Simulation summary

an antiparallel bilayer of HfS2 in AbC CbA stacking (under a vertical pressure of 2 GPa, sites lettered from the bottom, anions in capitals) was studied in optB86b-vdW (remark: not checked against measurements; sensitive to the choice of valence shells), where its energy (enthalpy) relative to AbC AcB stacking equals 122.60 meV per unit cell and its interlayer spacing between the facing atomic planes equals 3.240 Å.
an antiparallel bilayer of HfSe2 midway between AbC AcB and AbC BaC stacking (under a vertical pressure of 4 GPa, sites lettered from the bottom, anions in capitals) was studied in DFT-LDA (remark: not checked against measurements), where its energy (enthalpy) relative to AbC AcB stacking equals 35.18 meV per unit cell and its interlayer spacing between the facing atomic planes equals 2.738 Å.
Within HSE06-D3(BJ) on r2SCAN+rVV10 geometries, an antiparallel PtSe₂ homobilayer with the stacking sequence AbC CbA (compressive normal stress of 4 GPa across the layers, letters run bottom to top, capital letters denote anions) (remark: not checked against measurements; sensitive to the layer spacing, which this method didn't relax) is found to have an energy (enthalpy) relative to AbC AcB stacking of 470.37 meV per unit cell.
an antiparallel PtS₂ bilayer at the midpoint of the sliding path from AbC AcB to AbC BaC (compressive normal stress of 1 GPa across the layers, letters run bottom to top, capital letters denote anions) was studied in rev-vdW-DF2 (remark: not checked against measurements; sensitive to the choice of valence shells), where its energy (enthalpy) relative to AbC AcB stacking equals 34.49 meV per unit cell and its interlayer spacing between the facing atomic planes equals 2.799 Å.